DFT-LDA run on KAg2VO4 [I-42m], neutral V vacancy, 32-atom cell, from the pure elements (remark: doubtful: it includes the strain energy of another functional's geometry) finished: formation energy E_f = 14.06 eV
PET-OMAD-S (machine-learned potential) run on LaAl4 [I4/mmm], neutral Al vacancy (4-fold site), 25-atom cell, La-rich finished: formation energy E_f = -0.31 eV
DFT-LDA run on ordered GaAs₀.₈Sb₀.₂ [I4̄m2, tetragonal], Sb_{Ga}⁰ (site 2 of 3), relative to the pure elements, supercell of 30 atoms (remark: doubtful: it includes the strain energy of another functional's geometry) finished: formation energy E_f = 2.21 eV
r2SCAN meta-GGA run on ordered In₀.₃₇₅Ga₀.₅Al₀.₁₂₅N [Pm, monoclinic], Inᵢ⁰, relative to the pure elements, supercell of 32 atoms finished: formation energy E_f = 6.74 eV
r2SCAN meta-GGA run on Fe1 Ti2 V3 [R3̄m, rhombohedral], Ti_{V}⁰, relative to the pure elements, supercell of 24 atoms finished: formation energy E_f = 0.51 eV
r2SCAN meta-GGA run on Mo2 Ta2 W1 [Fmm2, orthorhombic], V_{Mo}⁰ (8-fold site), relative to the pure elements, supercell of 35 atoms finished: formation energy E_f = 4.12 eV
DFT (PBEsol) run on Ge8 Mo1 Ta1 W2 [Pm, monoclinic], V_{Ge}⁰ (site 5 of 8), relative to the pure elements, supercell of 24 atoms finished: formation energy E_f = 1.92 eV
r2SCAN meta-GGA run on TaRh2 [P63/mmc], neutral Rh vacancy (11-fold site), 36-atom cell, Rh-rich finished: formation energy E_f = 1.31 eV
DFT (PBEsol) run on Ca2 Li1 N1 Se1 [P4/mmm, tetragonal], Li_{Ca}⁰, relative to the pure elements, supercell of 40 atoms finished: formation energy E_f = 1.94 eV
r²SCAN+SOC run on Sn1 V3 [P4/mmm, tetragonal], v_{V}⁰ (site 1 of 2), 32-atom host supercell, V-rich regime (remark: doubtful: it includes the strain energy of another functional's geometry) finished: formation energy E_f = 2.26 eV
AM05 run on Cs2BrClF2 [I4mm], neutral Cs vacancy (site 1 of 2), 30-atom cell, from the pure elements (remark: doubtful: it includes the strain energy of another functional's geometry) finished: formation energy E_f = 5.19 eV
DFT (PBEsol) run on Ag1 Fr3 K2 Sb2 [R3̄m, rhombohedral], Sb_{Ag}⁰, relative to the pure elements, supercell of 32 atoms (remark: doubtful) finished: formation energy E_f = 0.87 eV